Calculated properties

| Compound | System | Method | Remark | Result |
|---|---|---|---|---|
| single gas-phase pair of neutral K and Ta atoms | lowest electronic state found, head-on collision, vs. center-of-mass energy | scalar-relativistic PBE0 | not checked against measurements | internuclear separation at closest approach for E = 300 eV 0.839 Å; internuclear separation at closest approach for E = 1000 eV 0.602 Å; internuclear separation at closest approach for E = 3000 eV 0.4278 Å |
| Br⁻ + PtBr$_{2}$⁺ ion-pair channel of gas-phase PtBr$_{3}$ under electron impact | - | PBE0-D3(BJ)//ωB97X-D3(BJ) | not checked against measurements; a ground state's spin is unsure | thermochemical threshold at 0 K 8.39 eV |
| hydrogen interstitial (H_i) in low-density amorphous InGaZnO$_{4}$, density 4.75 g/cc | number of atoms: 168, sample index: 2 | HSE06 | a learned potential made the glass; not checked against measurements; the RPA puts such levels lower in energy | charge transition level ε(+1/-1) below the CBM using the lowest-energy site of each charge state (-1 state restricted to the hydride) -0.67 eV; +1/-1 transition level depth below the conduction band edge, from the global-minimum site of each charge state -0.18 eV |
| a-In–Ga–Zn–O with cation ratio In:Ga:Zn = 2:1:1 | In atom (bonded to 4 O; to 5 O without the defect; 2.70 Å from the defect) at an O vacancy (charge +2; the missing O was bonded to 2 In, 1 Ga and 1 Zn; nearest metals In at 2.1 Å, Zn at 2.4 Å, Ga at 2.4 Å, In at 2.7 Å and In at 3.5 Å) | r²SCAN | not checked against measurements; a learned potential made the glass; the structure isn't a minimum in HSE06; without the cell's charged background, about 0.2 eV higher per unit of positive charge; with the core hole its sign may differ | In 1s binding energy shift in the initial-state approximation, relative to the In mean in the pristine film 0.18 eV; change in the atom's initial-state In 1s binding energy on introducing the defect 0.21 eV |